First-principles data

Compound & Symmetry & Functional & Remark & m$_{e}$* [m_e] \\
\hline
BeSiBiSb & Cc & SCAN+rVV10 & doubtful & 0.29 \\
AuAlSeS & Pma2 & r2SCAN+D3(BJ) & - & 0.43 \\